Calculated properties

MnPS3 [R-3] by r2SCAN+rVV10 => average partial charge on manganese by Bader partitioning 1.26 e, average partial charge on phosphorus by Bader partitioning 1.29 e, average partial charge on sulfur by Bader partitioning -0.85 e
Au1 Pd8 Te2 [C2/m, #12] by DFT-r2SCAN => R(450 nm) 58 %, R(550 nm) 59 %, R(633 nm) 62 %, R(650 nm) 62 %
B1 Na1 O8 S2 [P2/c, #13] by DFT-r2SCAN => m_h* at 8° from [10−1] 4.1 m₀, hole mass 21° off the bc-plane normal 5.5 m₀, m_h* (∥ b) 8.5 m₀
Te4 V1 [P4/mcc, #124] by r2SCAN+rVV10 => m*_DOS (electrons) 1.3 m₀, N_c at 300 K 3.5e+19 cm^-3, energy distance to the next-lowest conduction band with the same spin orientation 0.47 eV, hole eff. mass 0.46 m₀, m_dh* 4.2 m₀, effective DOS N_v (T = 300 K) 2.2e+20 cm^-3
F6 Ho1 K1 Rb2 [P21/c, #14] by DFT-r2SCAN => bulk-to-shear modulus ratio 2.62, longitudinal wave velocity 3.57 km s⁻¹, transverse wave speed c_T 1.79 km s⁻¹, Debye sound velocity v_D 2.01 km s⁻¹, T_Debye 222 K, minimum lattice thermal conductivity κ_min 0.55 W m⁻¹ K⁻¹
In2 Mg2 Rh1 [Ibam, #72] by DFT-r2SCAN => zz component of the In electric-field-gradient tensor in its principal axis system -12.9 ×10²¹ V/m², (V_xx − V_yy)/V_zz at the In site 0.15, magnitude of e²qQ/h at the In site 241 MHz, highest NQR transition frequency for In 40.1 MHz
Au2 Y3 Zn4 [C2/m, #12] by DFT-r2SCAN => average partial charge on yttrium by Bader partitioning 1.72 e, average partial charge on gold by Bader partitioning -1.62 e, average partial charge on zinc by Bader partitioning -0.48 e
Pr2(C2O4)(HPO3)2·4H2O [P-1, #2] by DFT-r2SCAN => elastic stiffness C24 6.7 GPa, elastic stiffness C25 4.2 GPa, elastic stiffness C26 -12.4 GPa, elastic stiffness C34 4.7 GPa, elastic stiffness C35 11.7 GPa, elastic stiffness C36 -3.4 GPa
F6 Fr2 Na1 Rh1 [Fm-3m, #225] by DFT-r2SCAN => slope of E_g versus pressure 19.7 meV/GPa, theoretical slope of E_g versus the natural logarithm of volume -0.81 eV, theoretical volume deformation potential of the minimum direct band gap -0.81 eV, bulk modulus B 40.9 GPa
Bi1 Cr1 Ga1 O5 [C2/c, #15] by r2SCAN+U => Cr magnetic moment 1.89 μB
Br6 Cu1 I2 Rb1 [P-1, #2] by r2SCAN+rVV10 shifted to the HSE06 gap => principal refractive index at 589 nm (31° from a) 0.78, refractive index at 60° from [001] at a wavelength of 589 nm 1.75, refractive index n at 38° from [010] (λ = 589 nm) 2.77
Ca1 Sn9 Sr2 [P4/mmm, #123] by DFT-r2SCAN => volume per atom 27.9 Å³/atom